compound	symmetry	method	result
CaBeF4	I41/amd	r2SCAN+rVV10	calculated band gap Eg 8.9 eV
tetragonal CaRh2B2N	I4/mmm, #139	DFT-r2SCAN	magnetization M 0.0 μB/atom